formula	space group	case	theory	mean atomic volume [Å3/atom]
IrPdPtSi$_{3}$	P4mm, no. 99	at 20 gigapascals	MACE-MPA-0 (machine-learned potential)	12.9